At the SevenNet-l3i5 (machine-learned potential) level, Ag$_{2}$GeS$_{3}$ [Cc] shows a K$_{0}$ of 49 GPa.

At the PBEsol level, PbCu$_{2}$BeSe$_{4}$ [Aem2] shows an average DOS within approximately ±0.4 eV of the Fermi level of 0.377 states/eV per atom and a relative energy E$_{rel}$ (reference: I-42m ordering) of 11.06 meV/atom.

At the M06-2X level, CuAl2SbSe2 [I-4m2] shows a calculated direct band gap of 3.387 eV.

According to r²SCAN, SnC [P3m1] has a CBM effective mass of 0.09 m_e.